{"formula": "La3Ni8Sn", "sg": "Cm", "case": "neutral antisite Sn on the Ni sublattice (Sn(Ni)) (site 3 of 4), periodic cell with 36 atoms", "xc": "r2SCAN", "density of states within about 0.4 eV of the Fermi level [states/eV per atom]": 0.690}